Simulation summary

In$_4$Se$_3$S (space group Pm$\bar{3}$m, #221)
functional: DFT (r2SCAN)
softest optical mode frequency at q = 0 (negative if unstable): 22.26 cm-1

delafossite YCuO2 (space group R-3m), -0.5% uniaxial strain along [0001]
functional: SevenNet-0 (machine-learned potential)
softest optical mode frequency at q = 0 (negative if unstable): 117.7 cm-1

Hf$_4$SO$_7$ (space group P1, #1)
functional: SevenNet-l3i5 (machine-learned potential)
softest optical mode frequency at q = 0 (negative if unstable): 78.68 cm-1

BaSr$_2$Zr$_3$O$_9$ (space group P$\bar{3}$m1, #164)
functional: DFT (PBE)
softest optical mode frequency at q = 0 (negative if unstable): -124.3 cm-1

AlGaN$_2$ (space group P3m1, #156)
functional: r²SCAN+rVV10
softest optical mode frequency at q = 0 (negative if unstable): 190.2 cm-1

InAl$_2$As$_2$Sb (space group Imm2, #44), in the unit cell of GaAl$_2$As$_2$Sb
functional: DFT (PBEsol)
softest optical mode frequency at q = 0 (negative if unstable): 40.51 cm-1

rock-salt CaTe (space group Fm-3m), -1% uniaxial strain along [001]
functional: DFT (r2SCAN)
softest optical mode frequency at q = 0 (negative if unstable): 157.9 cm-1

Ag$_2$PdSiO$_4$ (space group I$\bar{4}$m2, #119)
functional: SevenNet-l3i5 (machine-learned potential)
softest optical mode frequency at q = 0 (negative if unstable): -531.8 cm-1

YCd$_3$ (space group Fm$\bar{3}$m, #225), external pressure of 1 GPa
functional: DFT (r2SCAN)
softest optical mode frequency at q = 0 (negative if unstable): 99.75 cm-1

Ni$_3$CuAl$_4$ (space group P4/mmm, #123)
functional: PET-OMat-S (machine-learned potential)
softest optical mode frequency at q = 0 (negative if unstable): 110.1 cm-1

YScN2 (space group P4/mmm), +2% uniaxial strain along [110]
functional: DFT (r2SCAN)
softest optical mode frequency at q = 0 (negative if unstable): -167.1 cm-1

InAl2Sb3 (space group P3m1), +1% uniaxial strain along [1-100]
functional: PET-OMAD-S (machine-learned potential)
softest optical mode frequency at q = 0 (negative if unstable): 36.53 cm-1